Simulation summary

Calculations on PdLaSi (space group I4<sub>1</sub>md) with WC yield an atomic volume of 22 Å³ per atom.